Calculated properties

We ran r²SCAN+rVV10 on the W(111) [Im-3m]/SrMg(111) [Pm-3m] interface and found that its work of separation per unit area is 2.70 J/m², its minimum interfacial distance is 2.66 Å and its CPD is 1.28 eV. When the TiRu(110) [Pm-3m]/Ta2C(0001) [P-3m1] interface is calculated with r²SCAN+rVV10, the work of separation per unit area is 5.49 J/m², the minimum interfacial distance is 2.66 Å and the CPD is -0.44 eV. When P63/mmc MnSb(10-11) on P63/mmc MoTe2(0001) is calculated with r²SCAN+rVV10 with HSE06 band edges (remark: this method failed a lab check: a barrier's change between two metals on one substrate), the barrier height ΦBn is 0.23 eV and the barrier height ΦBp is 0.98 eV. When crystalline W3VC4 on top of a-ZrO2 is calculated with r2SCAN meta-GGA (remark: a learned potential made the glass; this method failed its lab check), the effective work function of the metal on the dielectric is 4.190 eV. When a GaAs(110) [F-43m]/CuBr(110) [F-43m] junction is calculated with r²SCAN+rVV10 (remark: not checked against measurements), the valence band offset (GaAs relative to CuBr) is -0.19 eV and the conduction band offset (GaAs relative to CuBr) is -0.13 eV. In the lab, the interface of GaAs with CuBr shows a valence band offset of 0.85 eV (GaAs's edge is the higher, photoemission) and a conduction band offset of 0.74 eV (in size, photoemission). We ran r²SCAN with HSE06 band edges on InAs(100) covered by WIr (remark: this method failed its lab check) and found that its barrier height ΦBn is -0.16 eV and its barrier height ΦBp is 0.41 eV. When diamond(110) covered by Os is calculated with r²SCAN with HSE06 band edges (remark: this method failed its lab check), the barrier height ΦBn is 4.31 eV and the barrier height ΦBp is 0.98 eV. We ran r2SCAN meta-GGA on N in place of As or P at the interface of In0.5Ga0.5As on InP(001) (1.43×10¹⁴ per cm²) and found that its bulk-to-interface segregation energy ΔE_seg (InP bulk reference) is -0.01 eV, its bulk-to-interface segregation energy ΔE_seg (In0.5Ga0.5As bulk reference) is -0.11 eV, its partitioning energy (bulk In0.5Ga0.5As minus bulk InP) is 0.11 eV and its band offset shift (In0.5Ga0.5As − InP) is -0.01 eV. When a LiBr(100) [Fm-3m]/GeS(001) [Pnma] junction is calculated with r²SCAN+rVV10 with HSE06 band edges, the valence band offset (LiBr relative to GeS) is -2.01 eV and the conduction band offset (LiBr relative to GeS) is 2.43 eV. We ran r²SCAN+rVV10 on Ru(0001) on PtSi(011) (MnP structure) (remark: this method failed its lab check) and found that its interface separation energy is 3.75 J/m², its work of adhesion Wad (at most 2γ_metal) is 3.75 J/m² and its contact angle θ is 81 degrees. We ran r²SCAN+rVV10 on Fddd Ag2SO4(011) on F-43m InP(110) and found that its work of separation per unit area is 1.16 J/m², its minimum interfacial distance is 2.19 Å and its interface dipole is -0.06 eV. We ran r²SCAN with HSE06 band edges on H-terminated diamond(111) covered by Nb3Ge (remark: this method failed its lab check) and found that its barrier height ΦBn is 4.75 eV and its barrier height ΦBp is 0.54 eV. We ran r2SCAN meta-GGA on a film of a-Ta0.6La0.4O2.1 on Si (remark: a learned potential made the glass; this method failed its lab check) and found that its gate insulator density ρ_ins is 6.971 g/cc and its electronic contribution to the insulator's dielectric constant is 3.985. We ran r²SCAN+rVV10 with dielectric-dependent hybrid r²SCAN band edges on a GaP(110) [F-43m]/CuInS2(110) [I-42d] junction and found that its valence band offset (GaP relative to CuInS2) is -0.12 eV. We ran r²SCAN+rVV10 on the Co2MnGa(110) [Fm-3m]/SnO2(100) [P4_2/mnm] interface and found that its minimum interfacial distance is 1.91 Å and its interface dipole is -1.34 eV. We ran r²SCAN+rVV10 with HSE06 band edges on an AgInTe2(110) [I-42d]/CuInTe2(110) [I-42d] junction and found that its valence band offset (AgInTe2 relative to CuInTe2) is -0.12 eV and its conduction band offset (AgInTe2 relative to CuInTe2) is -0.15 eV.